amorphous In-Ga-O with In:Ga = 3:1, O atom (of a hydroxyl; neighbours In at 2.19 Å (which has 6 O), In at 2.24 Å (6 O), In at 2.48 Å (6 O); H at 0.979 Å; 0.98 Å from the defect) at interstitial H (charge +1; as a hydroxyl; nearest metals In at 2.5 Å, In at 2.7 Å, In at 2.9 Å, In at 3.0 Å and In at 3.1 Å), smeared by 1 eV, energy axis anchored to the peak position measured for ZnO by r2SCAN with half a core hole (remark: not checked against measurements; a learned potential made the glass) => maximum cross-section σ_max of the 1st of 3 O K-edge absorption peaks 0.77 Mb, O K-edge absorption cross section at the 2nd of 3 peaks 0.99 Mb, absolute height of the 3rd of 3 oxygen K-edge absorption peaks 0.99 Mb
amorphous oxide with a metal composition of In:Ga:Zn = 2:1:3, O atom (neighbours Zn at 2.06 Å (which has 4 O), Zn at 2.13 Å (5 O), In at 2.14 Å (5 O), In at 2.16 Å (6 O)), quenched structure 4, no defects, broadening of 1 eV, energy axis shifted so the ZnO peak matches experiment by r2SCAN with half a core hole (remark: not checked against measurements; a learned potential made the glass) => maximum cross-section σ_max of the 1st of 4 O K-edge absorption peaks 1.09 Mb, O K-edge absorption cross section at the 2nd of 4 peaks 0.71 Mb, absolute height of the 3rd of 4 oxygen K-edge absorption peaks 0.80 Mb, O K-edge absorption cross section at the 4th of 4 peaks 0.58 Mb
low-density a-InGaZnO₄ (ρ = 4.75 g/cm³), O atom (neighbours Ga at 1.89 Å (which has 4 O), Zn at 2.00 Å (2 O), Zn at 2.13 Å (4 O), In at 2.21 Å (5 O); 2.5 Å from the defect) at an O vacancy (charge 0; the missing O was bonded to 2 In and 1 Zn; nearest metals Zn at 1.6 Å, In at 1.9 Å, In at 2.5 Å, Ga at 3.0 Å and Ga at 3.5 Å), smeared by 1 eV, energy axis anchored to the peak position measured for ZnO by r2SCAN with half a core hole (remark: not checked against measurements; a learned potential made the glass) => maximum cross-section σ_max of the 1st of 2 O K-edge absorption peaks 0.85 Mb, O K-edge absorption cross section at the 2nd of 2 peaks 1.39 Mb